DFT results

Formula & Space group & Case & Functional & Calculated E_gap [eV] \\
\hline
Zn2Hg2S2TeSe & Pm & -1% biaxial strain in the (001) plane & DFT-PBE & 0.00 \\